First-principles data

With DFT (PBE), we obtain for the Ti-Co-Ni-Cu compound Ti$_{4}$CoNiCu$_{2}$ [P4mm] (+3.6% biaxial strain in (110), no Poisson relaxation) a density of states within about 0.2 eV of the Fermi level of 0.936 states/eV per atom, a spin polarisation near the Fermi level of -19.56 %, a largest spin moment on one atom of 1.156 μB, an energy relative to the unstrained cell of 32.00 meV/atom and a mean in-plane stress, positive in tension of 9.481 GPa.